binary-encounter-Bethe (BEB) theory on Hartree-Fock orbitals with an ωB97M-V threshold run on gaseous (SiF3)2O, name: hexafluorodisiloxane (remark: not checked against measurements) finished: electron-impact TICS at 200 eV = 9.51 Å², electron-impact TICS at 500 eV = 6.42 Å², electron-impact TICS at 1000 eV = 4.12 Å²
binary-encounter-Bethe (BEB) theory on Hartree-Fock orbitals with an ωB97M-V threshold run on gaseous CrF4, name: chromium tetrafluoride (remark: not checked against measurements; its ionization threshold is unsure; Hartree-Fock's electronic state may differ from DFT's) finished: electron-impact TICS at 200 eV = 6.05 Å², electron-impact TICS at 500 eV = 4.19 Å², electron-impact TICS at 1000 eV = 2.72 Å²
binary-encounter-Bethe (BEB) theory on Hartree-Fock orbitals with an ωB97M-V threshold run on gaseous C2F5Cl, name: chloropentafluoroethane (remark: not checked against measurements) finished: electron-impact TICS at 200 eV = 8.98 Å², electron-impact TICS at 500 eV = 5.92 Å², electron-impact TICS at 1000 eV = 3.77 Å²
binary-encounter-Bethe (BEB) theory on Hartree-Fock orbitals with an ωB97M-V threshold run on gaseous GaHFCl, name: chlorofluorohydridogallium (remark: not checked against measurements) finished: electron-impact TICS at 200 eV = 5.76 Å², electron-impact TICS at 500 eV = 3.68 Å², electron-impact TICS at 1000 eV = 2.34 Å²
binary-encounter-Bethe (BEB) theory on Hartree-Fock orbitals with an ωB97M-V threshold run on gaseous GeF3Br, name: bromotrifluorogermane (remark: not checked against measurements) finished: electron-impact TICS at 200 eV = 7.15 Å², electron-impact TICS at 500 eV = 4.50 Å², electron-impact TICS at 1000 eV = 2.81 Å²
binary-encounter-Bethe (BEB) theory on Hartree-Fock orbitals with an ωB97M-V threshold run on gaseous AlHFCl, name: chlorofluorohydridoaluminium (remark: not checked against measurements) finished: electron-impact TICS at 200 eV = 5.28 Å², electron-impact TICS at 500 eV = 3.14 Å², electron-impact TICS at 1000 eV = 1.91 Å²
binary-encounter-Bethe (BEB) theory on Hartree-Fock orbitals with an ωB97M-V threshold run on gaseous ReO3(OH), name: hydroxotrioxorhenium (remark: not checked against measurements; Hartree-Fock's electronic state may differ from DFT's) finished: electron-impact TICS at 200 eV = 7.97 Å², electron-impact TICS at 500 eV = 5.10 Å², electron-impact TICS at 1000 eV = 3.20 Å²
binary-encounter-Bethe (BEB) theory on Hartree-Fock orbitals with an ωB97M-V threshold run on gaseous SiF3(OMe), name: trifluoro(methoxy)silane (remark: not checked against measurements) finished: electron-impact TICS at 200 eV = 7.69 Å², electron-impact TICS at 500 eV = 4.99 Å², electron-impact TICS at 1000 eV = 3.15 Å²
binary-encounter-Bethe (BEB) theory on Hartree-Fock orbitals with an ωB97M-V threshold run on gaseous GeCl4, name: germanium tetrachloride (remark: not checked against measurements) finished: electron-impact TICS at 200 eV = 10.8 Å², electron-impact TICS at 500 eV = 6.18 Å², electron-impact TICS at 1000 eV = 3.70 Å²
binary-encounter-Bethe (BEB) theory on Hartree-Fock orbitals with an ωB97M-V threshold run on gaseous MoOF4, name: tetrafluorooxomolybdenum (remark: not checked against measurements; Hartree-Fock's electronic state may differ from DFT's) finished: electron-impact TICS at 200 eV = 7.55 Å², electron-impact TICS at 500 eV = 5.11 Å², electron-impact TICS at 1000 eV = 3.28 Å²
binary-encounter-Bethe (BEB) theory on Hartree-Fock orbitals with an ωB97M-V threshold run on gaseous InHF2, name: difluorohydridoindium (remark: not checked against measurements) finished: electron-impact TICS at 200 eV = 5.40 Å², electron-impact TICS at 500 eV = 3.63 Å², electron-impact TICS at 1000 eV = 2.34 Å²
binary-encounter-Bethe (BEB) theory on Hartree-Fock orbitals with an ωB97M-V threshold run on gaseous GeHF3, name: trifluorogermane (remark: not checked against measurements) finished: electron-impact TICS at 200 eV = 5.03 Å², electron-impact TICS at 500 eV = 3.32 Å², electron-impact TICS at 1000 eV = 2.11 Å²
binary-encounter-Bethe (BEB) theory on Hartree-Fock orbitals with an ωB97M-V threshold run on gaseous SiF3O, name: trifluorosiloxy radical (remark: not checked against measurements) finished: electron-impact TICS at 200 eV = 5.40 Å², electron-impact TICS at 500 eV = 3.62 Å², electron-impact TICS at 1000 eV = 2.32 Å²
binary-encounter-Bethe (BEB) theory on Hartree-Fock orbitals with an ωB97M-V threshold run on gaseous BF2Cl, name: chlorodifluoroborane (remark: not checked against measurements) finished: electron-impact TICS at 200 eV = 5.15 Å², electron-impact TICS at 500 eV = 3.26 Å², electron-impact TICS at 1000 eV = 2.04 Å²